Calculated properties

Calculations on Sc on In's site in zinc-blende InP (space group F-43m) (charge 0) with DFT-r2SCAN (remark: such values missed their lab check, which had only other elements; one k-point can split like atoms by about 0.3 eV) yield an initial-state E<sub>B</sub>(defective) − E<sub>B</sub>(pristine) for P 2p, averaged over 4 atoms 2.5 Å from the defect center of -0.34 eV and an initial-state E<sub>B</sub>(defective) − E<sub>B</sub>(pristine) for In 3d, averaged over 11 atoms 4.2 Å from the defect center of 0.02 eV.